Computed values

optB88-vdW//r2SCAN+rVV10 predicts that the reaction HfCp(NMe2)3 → Hf(C5H5)(NMe2)2* + NMe2* (HfCp(NMe2)3 = (cyclopentadienyl)tris(dimethylamido)hafnium) at a full inhibitor layer of ethanol (bound by EtOH → C2H5O* + ½ H2; 5.7 per nm²), less one molecule per cell, on clean ruthenium (0001) surface (supercell area of 1.57 nm²) (remark: not checked against measurements; a product has no bond to the surface, and might desorb; the inhibitors move aside, over an unknown barrier) has a reaction energy from the separated reactants to the adsorbed products of -1.16 eV. rev-vdW-DF2 predicts that the reaction cyclo[C(CH3)CH2CH2CH2CH]* → cyclo[C(CH3)CH2CH2CHCH]* + H* on Ir(211) (remark: not checked against measurements) has a reaction energy at infinite separation of the adsorbed species of -0.64 eV. rev-vdW-DF2//r2SCAN+rVV10 gives the reaction [C7H17NO2Si]H* + Ru(EtCp)2 → [C7H17NO2Si]Ru(EtCp)* + EtCpH (Ru(EtCp)2 = bis(ethylcyclopentadienyl)ruthenium) at a full inhibitor layer of (3-aminopropyl)triethoxysilane (bound by APTES + H* → SiC7H18NO2* + C2H6O; 1.4 per nm²), less one molecule per cell, on a-SiO2 slab with 4.1 surface OH per nm² (supercell area of 1.45 nm²) (remark: not checked against measurements; one patch of a glass that a learned potential made; other bonds change too; the separated products may be too high; the slab has a lower form) an overall energy change of reaction from isolated reactants to isolated products of 2.67 eV. r2SCAN+rVV10 gives the reaction SiMe2(NMe2)2 → C6H17N2Si* + H* (by C-H scission; SiMe2(NMe2)2 = bis(dimethylamino)dimethylsilane) on clean copper (111) surface (supercell area of 0.88 nm²) (remark: not checked against measurements) an adsorbed-product state energy with respect to the isolated reactants (with annealing of the surface) of -0.47 eV. optB88-vdW//rev-vdW-DF2 gives the reaction SiClI2* → SiI2* + Cl* on Ru/Si-terminated CsCl-type RuSi(110) (remark: not checked against measurements) a reaction energy at infinite separation of the adsorbed species of 0.86 eV. rev-vdW-DF2 predicts that the reaction Hf(N(CH3)2)2* → Hf(CH3NCH2)(N(CH3)2)* + H* on Hf/N-terminated HfN(100) (remark: this method puts whole depositions too far uphill; the program warned about an electronic state) has a reaction energy at infinite separation of the adsorbed species of 0.07 eV. HSE06-D3(BJ)//r2SCAN+rVV10 predicts that the reaction Si-H* + BuSH → Si-SBu* + H2 (BuSH = butanethiol) on Si(100)-2×1:H, with a single H on every dimer atom (supercell area of 1.18 nm²) (remark: not checked against measurements) has a reaction energy from the separated reactants to the adsorbed products of -0.84 eV and an overall energy change of reaction from isolated reactants to isolated products of -0.82 eV. r2SCAN+rVV10//rev-vdW-DF2 gives the reaction SiH4* → SiH3* + H* on Rh(111) precovered with 4.0 Cl per nm² (1.01 nm² cell) (remark: not checked against measurements; an adsorbed state may be short-lived; it may split as it lands; the slab's lower magnetic state isn't used) a reaction energy at infinite separation of the adsorbed species of -2.14 eV. r2SCAN+rVV10 gives the reaction SiMe2(C2H4CF3)(NMe2) → SiMe2(C2H4CF3)* + NMe2* (SiMe2(C2H4CF3)(NMe2) = (dimethylamino)dimethyl(3,3,3-trifluoropropyl)silane) on clean molybdenum (110) surface (supercell area of 1.12 nm²) (remark: not checked against measurements) a reaction energy from the separated reactants to the adsorbed products of -2.57 eV. r2SCAN+rVV10 gives the reaction WCl5 → WCl5* (between the inhibitors) at a full inhibitor layer of butanethiol (bound by BuSH → C4H9* + S* + ½ H2; 2.7 per nm²) on bare W(110) (1.48 nm² cell) (remark: not checked against measurements; the inhibitors move aside, over an unknown barrier) a reaction energy from the separated reactants to the adsorbed products of -2.31 eV. rev-vdW-DF2 gives the reaction SiH3Cl* → SiH2Cl* + H* on Si-terminated tetragonal MoSi2(112) precovered with 16.9 Si per nm² (1.24 nm² cell) (remark: not checked against measurements; the surface itself rearranges; the layer rearranges into a lower form than its reference; the layer has a lower arrangement that the search missed) a reaction energy at infinite separation of the adsorbed species of -1.29 eV. r2SCAN+rVV10 gives the reaction GeCl2(g) → GeCl2* (addition to dangling bonds; the Ge atom bridges the two sites) at neighbouring atoms of two dimers in one row (bare Ge and bare Ge) on clean Ge(001) 2×1 (surface supercell of 2.56 nm²) (remark: not checked against measurements) an overall reaction energy, from the separated reactants to the product of -1.61 eV. r2SCAN+rVV10 predicts that the reaction Ru(tmm)(CO)3 → Ru(tmm)(CO)2* + CO* (Ru(tmm)(CO)3 = tricarbonyl(trimethylenemethane)ruthenium) at a full inhibitor layer of trichloro(propyl)silane (bound by Si(nPr)Cl3 → SiC3H7Cl2* + Cl*; 1.7 per nm²), less one molecule per cell, on clean TiN(100) surface (supercell area of 1.78 nm²) (remark: not checked against measurements; its electronic state is in doubt) has a reaction energy from the separated reactants to the adsorbed products of -0.83 eV. HSE06-D3(BJ)//r2SCAN+rVV10 gives the reaction Ru(tmm)(CO)3 → Ru(tmm)(CO)2* + CO (Ru(tmm)(CO)3 = tricarbonyl(trimethylenemethane)ruthenium) at a full inhibitor layer of butanal (bound by butanal → C4H8O*; 0.9 per nm²) on amorphous Si3N4 with 4.3 NH2 and 4.3 NH per nm² (1.16 nm² cell) (remark: not checked against measurements; its edge-sharing tetrahedra may be unusually reactive; one patch of a glass that a learned potential made; the slab has a lower form) a reaction energy from the separated reactants to the adsorbed products of -0.15 eV and an overall energy change of reaction from isolated reactants to isolated products of 0.25 eV.